Relaxed structures from a DFT study of the step HfCl4 → HfCl3* + Cl* on bare Rh(111)

They can include metastable forms, forms that only their symmetry keeps from distorting, and reference structures, such as a clean host or a free molecule. Many lattices were held, and may come from another functional. Learned potentials proposed many of the starting structures, and made any amorphous part.

A slab (4 Cl, 1 Hf and 64 Rh atoms), relaxed in r2SCAN+rVV10 with the first 32 atoms held:
69
Lattice="10.7142 0 0 -5.3571 9.2788 0 0 0 20" pbc="T T F"
Rh 0 1.546 4.75
Rh 2.679 1.546 4.75
Rh 5.357 1.546 4.75
Rh 8.036 1.546 4.75
Rh -1.339 3.866 4.75
Rh 1.339 3.866 4.75
Rh 4.018 3.866 4.75
Rh 6.696 3.866 4.75
Rh -2.679 6.186 4.75
Rh 0 6.186 4.75
Rh 2.679 6.186 4.75
Rh 5.357 6.186 4.75
Rh -4.018 8.506 4.75
Rh -1.339 8.506 4.75
Rh 1.339 8.506 4.75
Rh 4.018 8.506 4.75
Rh 1.339 0.773 6.937
Rh 4.018 0.773 6.937
Rh 6.696 0.773 6.937
Rh 9.375 0.773 6.937
Rh 0 3.093 6.937
Rh 2.679 3.093 6.937
Rh 5.357 3.093 6.937
Rh 8.036 3.093 6.937
Rh -1.339 5.413 6.937
Rh 1.339 5.413 6.937
Rh 4.018 5.413 6.937
Rh 6.696 5.413 6.937
Rh -2.679 7.732 6.937
Rh 0 7.732 6.937
Rh 2.679 7.732 6.937
Rh 5.357 7.732 6.937
Rh 2.674 0.008 9.086
Rh 5.354 0.007 9.091
Rh 8.036 0.001 9.074
Rh 10.706 0.011 9.099
Rh -1.331 2.33 9.143
Rh 1.342 2.312 9.136
Rh 4.014 2.319 9.093
Rh 6.679 2.324 9.105
Rh -0.005 4.63 9.098
Rh 2.674 4.641 9.091
Rh 5.356 4.638 9.09
Rh 8.039 4.632 9.096
Rh -4.018 6.966 9.091
Rh -1.34 6.977 9.115
Rh 1.333 6.967 9.095
Rh 4.015 6.969 9.089
Rh 1.348 3.895 11.244
Rh 4.009 3.912 11.247
Rh -2.707 6.204 11.239
Rh 0.015 6.196 11.242
Rh 5.346 6.19 11.248
Rh -4.044 8.471 11.237
Rh 4.005 8.495 11.248
Rh 7.994 1.524 11.272
Rh 2.661 1.582 11.277
Rh 5.385 1.571 11.288
Rh 6.667 3.881 11.253
Rh 2.676 6.192 11.252
Rh -1.336 8.466 11.285
Rh 1.366 8.491 11.256
Rh 0.033 1.52 11.382
Rh -1.354 3.926 11.372
Cl 4.009 0.772 13.12
Hf 8.857 2.109 13.502
Cl -1.478 4.465 13.826
Cl 0.301 1.119 13.852
Cl 7.355 1.34 15.112

A slab (4 Cl, 1 Hf and 64 Rh atoms), relaxed in rev-vdW-DF2 with the first 32 atoms held:
69
Lattice="10.7142 0 0 -5.3571 9.2788 0 0 0 20" pbc="T T F"
Rh 0 1.546 4.75
Rh 2.679 1.546 4.75
Rh 5.357 1.546 4.75
Rh 8.036 1.546 4.75
Rh -1.339 3.866 4.75
Rh 1.339 3.866 4.75
Rh 4.018 3.866 4.75
Rh 6.696 3.866 4.75
Rh -2.679 6.186 4.75
Rh 0 6.186 4.75
Rh 2.679 6.186 4.75
Rh 5.357 6.186 4.75
Rh -4.018 8.506 4.75
Rh -1.339 8.506 4.75
Rh 1.339 8.506 4.75
Rh 4.018 8.506 4.75
Rh 1.339 0.773 6.937
Rh 4.018 0.773 6.937
Rh 6.696 0.773 6.937
Rh 9.375 0.773 6.937
Rh 0 3.093 6.937
Rh 2.679 3.093 6.937
Rh 5.357 3.093 6.937
Rh 8.036 3.093 6.937
Rh -1.339 5.413 6.937
Rh 1.339 5.413 6.937
Rh 4.018 5.413 6.937
Rh 6.696 5.413 6.937
Rh -2.679 7.732 6.937
Rh 0 7.732 6.937
Rh 2.679 7.732 6.937
Rh 5.357 7.732 6.937
Rh 2.673 0.008 9.099
Rh 5.352 0.007 9.103
Rh 8.036 0 9.088
Rh 10.706 0.011 9.112
Rh 1.339 2.315 9.144
Rh 4.013 2.32 9.105
Rh 6.68 2.323 9.114
Rh -0.007 4.632 9.11
Rh 2.673 4.642 9.101
Rh 5.356 4.64 9.101
Rh 8.037 4.634 9.109
Rh -4.021 6.965 9.101
Rh -1.342 6.976 9.123
Rh 1.333 6.967 9.105
Rh 4.014 6.967 9.101
Rh -1.333 2.33 9.151
Rh 7.997 1.526 11.284
Rh 2.66 1.58 11.293
Rh 5.383 1.571 11.302
Rh 1.344 3.893 11.263
Rh 4.01 3.908 11.267
Rh 6.67 3.879 11.274
Rh -2.705 6.203 11.256
Rh 0.013 6.196 11.258
Rh 2.676 6.19 11.269
Rh 5.347 6.19 11.266
Rh -4.04 8.474 11.256
Rh -1.336 8.469 11.3
Rh 1.363 8.492 11.273
Rh 4.004 8.496 11.268
Rh 0.028 1.523 11.395
Rh -1.354 3.92 11.387
Cl 4.009 0.771 13.145
Hf 8.857 2.114 13.54
Cl 0.303 1.118 13.883
Cl -1.487 4.476 13.855
Cl 7.337 1.334 15.137

A slab (4 Cl, 1 Hf and 64 Rh atoms), relaxed in PBEsol with the first 32 atoms held:
69
Lattice="10.7142 0 0 -5.3571 9.2788 0 0 0 20" pbc="T T F"
Rh 0 1.546 4.75
Rh 2.679 1.546 4.75
Rh 5.357 1.546 4.75
Rh 8.036 1.546 4.75
Rh -1.339 3.866 4.75
Rh 1.339 3.866 4.75
Rh 4.018 3.866 4.75
Rh 6.696 3.866 4.75
Rh -2.679 6.186 4.75
Rh 0 6.186 4.75
Rh 2.679 6.186 4.75
Rh 5.357 6.186 4.75
Rh -4.018 8.506 4.75
Rh -1.339 8.506 4.75
Rh 1.339 8.506 4.75
Rh 4.018 8.506 4.75
Rh 1.339 0.773 6.937
Rh 4.018 0.773 6.937
Rh 6.696 0.773 6.937
Rh 9.375 0.773 6.937
Rh 0 3.093 6.937
Rh 2.679 3.093 6.937
Rh 5.357 3.093 6.937
Rh 8.036 3.093 6.937
Rh -1.339 5.413 6.937
Rh 1.339 5.413 6.937
Rh 4.018 5.413 6.937
Rh 6.696 5.413 6.937
Rh -2.679 7.732 6.937
Rh 0 7.732 6.937
Rh 2.679 7.732 6.937
Rh 5.357 7.732 6.937
Rh -0.009 0.013 9.084
Rh 2.674 0.007 9.071
Rh 5.352 0.006 9.073
Rh -1.332 2.331 9.116
Rh 1.338 2.312 9.111
Rh 4.013 2.318 9.075
Rh 6.679 2.325 9.083
Rh -0.008 4.63 9.081
Rh 2.672 4.64 9.071
Rh 5.356 4.639 9.07
Rh 8.039 4.632 9.081
Rh -4.02 6.966 9.071
Rh -1.341 6.976 9.091
Rh 1.333 6.966 9.073
Rh 4.015 6.968 9.07
Rh 2.681 9.277 9.056
Rh 7.992 1.522 11.22
Rh 2.664 1.58 11.237
Rh 5.385 1.571 11.247
Rh 1.351 3.895 11.203
Rh 4.01 3.912 11.205
Rh 6.667 3.879 11.214
Rh -2.707 6.206 11.198
Rh 0.02 6.199 11.198
Rh 2.677 6.189 11.208
Rh 5.348 6.188 11.205
Rh -4.043 8.47 11.198
Rh -1.335 8.467 11.244
Rh 1.369 8.488 11.212
Rh 4.002 8.494 11.21
Rh 0.034 1.517 11.336
Rh -1.354 3.928 11.328
Cl 4.019 0.77 13.029
Hf 8.878 2.125 13.446
Cl -1.463 4.481 13.721
Cl 0.322 1.14 13.754
Cl 7.442 1.393 15.124
